DFT results

We ran HSE06 hybrid DFT on β-O₃W (Pbcn) (at 4 GPa) (remark: doubtful: the result may have an error that comes from the set-up or the analysis) and found that its effective mass of electrons is 0.43 m0. When O3W (P21/c) at ambient pressure is measured, the electron mass is 0.9 m_e (298 K, approximate value).
When triclinic Al₂Ga₂PSb₃ (P1) (P1 order with 42% unlike pairs) is calculated with DFT (PBEsol), the effective mass of electrons is 0.08 m0.
When monoclinic Al₇As₆GaP₂ (Pm) (-2% biaxial strain in the (100) plane) is calculated with DFT (PBEsol), the effective mass of electrons is 0.32 m0.
When orthorhombic Ga₂HfO₅ (Cmcm) is calculated with revTPSS, the effective mass of electrons is 0.35 m0.